Simulation summary

Calculations on CdIn5Tm2 in Pbam, No. 55 with DFT (r2SCAN) yield a shear modulus μ of 37 GPa and an elastic modulus of 94 GPa.
Calculations on DyO2Rb in R-3m, No. 166 with DFT (r2SCAN) yield a shear modulus μ of 53 GPa and an elastic modulus of 133 GPa.
With DFT-PBEsol, we obtain for CaAuGa in Pnma a shear modulus μ of 29 GPa and an elastic modulus of 77 GPa.
With r2SCAN+rVV10, we obtain for MgTe4Zn3 in P-43m, No. 215 a shear modulus μ of 21 GPa and an elastic modulus of 54 GPa.
Calculations on Ge4InLi2Y4 in C2/m, No. 12 with DFT (r2SCAN) yield a shear modulus μ of 52 GPa and an elastic modulus of 124 GPa.
With DFT (r2SCAN), we obtain for BaY2NiO5 in Immm a shear modulus μ of 76 GPa and an elastic modulus of 195 GPa.
Calculations on Mg4Se3Te in Pmn2_1, No. 31 with r2SCAN+rVV10 yield a shear modulus μ of 16 GPa and an elastic modulus of 42 GPa.
Calculations on Ga4Ho3 in Immm, No. 71 with r2SCAN+rVV10 yield a shear modulus μ of 55 GPa and an elastic modulus of 135 GPa.